Computed values

* ZnAuF₅ in #2, at 300 K: DFT-r2SCAN lattice contribution to the thermal conductivity along a within one grain of size 100 nm 2.5 W/m·K, κ_L along b in a single 100 nm grain 2.3 W/m·K, c-axis lattice thermal conductivity of a single 100 nm grain 2.5 W/m·K
* Ba2Co(BO3)2 in C2/m, at 300 K: r2SCAN+U lattice contribution to the thermal conductivity along a within one grain of size 100 nm 2.4 W/m·K, κ_L along b in a single 100 nm grain 2.5 W/m·K, c-axis lattice thermal conductivity of a single 100 nm grain 1.6 W/m·K
* Mg₆Sn₂Si in #71, at 600 K: DFT-r2SCAN lattice contribution to the thermal conductivity along a within one grain of size 100 nm 2.0 W/m·K, κ_L along b in a single 100 nm grain 1.8 W/m·K, c-axis lattice thermal conductivity of a single 100 nm grain 1.7 W/m·K
* Sr₃CoInO₆ in #167, at 300 K: r2SCAN+U lattice contribution to the thermal conductivity along a within one grain of size 100 nm 3.7 W/m·K, κ_L along b in a single 100 nm grain 3.7 W/m·K, c-axis lattice thermal conductivity of a single 100 nm grain 6.3 W/m·K
* LiSr₃As₂H in #62, at 300 K: DFT-r2SCAN lattice contribution to the thermal conductivity along a within one grain of size 100 nm 1.8 W/m·K, κ_L along b in a single 100 nm grain 2.4 W/m·K, c-axis lattice thermal conductivity of a single 100 nm grain 1.2 W/m·K
* monoclinic CuF₂, at 300 K: DFT-r2SCAN lattice contribution to the thermal conductivity along a within one grain of size 100 nm 4.3 W/m·K, κ_L along b in a single 100 nm grain 5.1 W/m·K, c-axis lattice thermal conductivity of a single 100 nm grain 8.8 W/m·K
* KSmS₂ in #166, at 300 K: r2SCAN+rVV10 lattice contribution to the thermal conductivity along a within one grain of size 100 nm 4.2 W/m·K, κ_L along b in a single 100 nm grain 4.2 W/m·K, c-axis lattice thermal conductivity of a single 100 nm grain 1.6 W/m·K
* YCuS₂ in #156, at 300 K: DFT-r2SCAN lattice contribution to the thermal conductivity along a within one grain of size 100 nm 2.3 W/m·K, κ_L along b in a single 100 nm grain 2.3 W/m·K, c-axis lattice thermal conductivity of a single 100 nm grain 1.5 W/m·K
* LuCrO3 in Pnma, at 300 K: r2SCAN+U lattice contribution to the thermal conductivity along a within one grain of size 100 nm 4.8 W/m·K, κ_L along b in a single 100 nm grain 4.3 W/m·K, c-axis lattice thermal conductivity of a single 100 nm grain 4.6 W/m·K
* CaInAlS₄ in #63, at 300 K: DFT-r2SCAN lattice contribution to the thermal conductivity along a within one grain of size 100 nm 3.3 W/m·K, κ_L along b in a single 100 nm grain 2.1 W/m·K, c-axis lattice thermal conductivity of a single 100 nm grain 4.7 W/m·K
* Lu₆UO₁₂ in #148, at 300 K: DFT-r2SCAN lattice contribution to the thermal conductivity along a within one grain of size 100 nm 2.8 W/m·K, κ_L along b in a single 100 nm grain 2.8 W/m·K, c-axis lattice thermal conductivity of a single 100 nm grain 3.8 W/m·K
* Zn₂SnSiP₄ in #82, at 600 K: DFT-r2SCAN lattice contribution to the thermal conductivity along a within one grain of size 100 nm 4.7 W/m·K, κ_L along b in a single 100 nm grain 4.7 W/m·K, c-axis lattice thermal conductivity of a single 100 nm grain 4.1 W/m·K
* CaGaAlSe4 in P4/nbm, at 300 K: r2SCAN+rVV10 lattice contribution to the thermal conductivity along a within one grain of size 100 nm 1.3 W/m·K, κ_L along b in a single 100 nm grain 1.3 W/m·K, c-axis lattice thermal conductivity of a single 100 nm grain 2.7 W/m·K
* BaCaFeN₂ in #12, at 300 K: DFT-r2SCAN lattice contribution to the thermal conductivity along a within one grain of size 100 nm 4.3 W/m·K, κ_L along b in a single 100 nm grain 3.4 W/m·K, c-axis lattice thermal conductivity of a single 100 nm grain 3.2 W/m·K
* NaGeNbO₅ in #14, at 600 K: DFT-r2SCAN lattice contribution to the thermal conductivity along a within one grain of size 100 nm 1.4 W/m·K, κ_L along b in a single 100 nm grain 1.4 W/m·K, c-axis lattice thermal conductivity of a single 100 nm grain 1.4 W/m·K
* NaCa2IO6 in P21/c, at 600 K: DFT-r2SCAN lattice contribution to the thermal conductivity along a within one grain of size 100 nm 1.5 W/m·K, κ_L along b in a single 100 nm grain 1.5 W/m·K, c-axis lattice thermal conductivity of a single 100 nm grain 1.3 W/m·K